DFT results

AuCu₅In₂ in I4/mmm | r2SCAN+SOC | formation energy: -0.01 eV per atom
Y₂GeC in R3̄m | r2SCAN+SOC | formation energy: -0.63 eV per atom
BaMn₂SbAs in I4mm | DFT-HSE06 (remark: not the ground state; doubtful: it relaxed to a cell whose proportions differ from the given one's by over 8%) | formation energy: -0.77 eV per atom
ReSSe in P-3m1 | LDA+SOC (remark: doubtful: it includes the strain energy of another functional's geometry) | formation energy: -0.22 eV per atom
MgCdHg2S4 in I-42m | DFT-r2SCAN | formation energy: -0.73 eV per atom
PdAuIn₄ in P4/mmm | DFT-HSE06 (remark: doubtful: it includes the strain energy of another functional's geometry) | formation energy: -0.41 eV per atom
SbCl₂Br in P1 | rVV10 | formation energy: -0.96 eV per atom
YIn₃GaN₅ in R3m | DFT-r2SCAN | formation energy: -0.44 eV per atom
BaB₂GeO₆ in R3̄ | DFT-PBEsol | formation energy: -2.44 eV per atom
CrFeF6 in R-3 | DFT-r2SCAN (remark: not the ground state) | formation energy: -2.85 eV per atom
CaScCu2Ga2 in P-3m1 | DFT-PBEsol | formation energy: -0.47 eV per atom
Sc₄Ga₅Si₃ in Cm | DFT (LDA) | formation energy: -0.51 eV per atom
Pb₂TiSiO₆ in P4/mmm | SCAN (remark: doubtful: it includes the strain energy of another functional's geometry) | formation energy: -2.29 eV per atom
MgLaRu₂Ge₂ in P4mm | PET-OMat-S (machine-learned potential) | formation energy: -0.52 eV per atom
Ca2CdNi2 in Immm | DFT-r2SCAN | formation energy: -0.16 eV per atom
MgHgZnSe₃ in Pmm2 | DFT-r2SCAN | formation energy: -0.84 eV per atom